an As vacancy near the interface of Al2O3 on Ga-terminated GaAs(001), 4.7 Å into the GaAs from interface 1, the upper cation-terminated (001) face of GaAs against Al2O3, at a site bonded to 4 Ga by HSE (remark: one site in one model; shallow levels aren't counted; the defect moves or rebonds away from this site) → stable charge state q at EF = EV (GaAs) 1 e, q (EF at GaAs CBM) -3 e